Computed values

Ti4In3 (P6/mmm)
functional: PET-MAD-S 1.6 (machine-learned potential)
C44: 90.22 GPa
Poisson's ratio νH in the Hill approximation: 0.195
longitudinal wave speed cL in a polycrystal: 5.638 km/s
S-wave velocity of the polycrystalline material: 3.470 km/s
ΘD (elastic): 428.9 K

NiAs-type scandium monotelluride (P63/mmc), +1% uniaxial strain along [1-100]
functional: PET-MAD-S 1.6 (machine-learned potential)
remark: without LO-TO splitting
maximum zone-center phonon frequency (no LO-TO splitting): 216 1/cm

HfRh2Zn (Fm-3m)
functional: r²SCAN+D3(BJ)+SOC
average volume per atom: 14.9 Å³/atom

MgHgS2 (P3m1), +0.75% uniaxial strain along [1-100]
functional: DFT-HSE06
calculated minimum direct band gap: 1.490 eV
energy difference ΔE with respect to the unstrained lattice: 0.227 meV/atom
uniaxial tensile stress (negative in compression): 0.400 GPa